First-principles data

hydroxylated α-Al2O3(0001), with 15.3 bridging OH per nm², ordered monolayer of the silanetriol C6H3F5O3Si (O-H* + R-Si(OH)3 → O-Si(OH)2R* + H2O, R = pentafluorophenyl), 2.56 molecules per nm², 1 per cell by BEEF-vdW on rev-vdW-DF2 geometries (remark: this kind of calculation missed its lab check; such changes were mostly too negative; the silanes aren't cross-linked) → work function change upon coating (vacuum level shift, no band bending) 2.16 eV
unmodified nickel (111), ordered monolayer of the thiol C12H23F3S (R-SH → RS* + ½ H2, R = 12,12,12-trifluorododecyl), surface density 4.81 molecules per nm², 1 in each cell by optB88-vdW on rev-vdW-DF2 geometries (remark: this kind of calculation missed its lab check; such changes were mostly too negative; noisy by about 0.05 eV) → work function shift relative to the uncoated surface -0.16 eV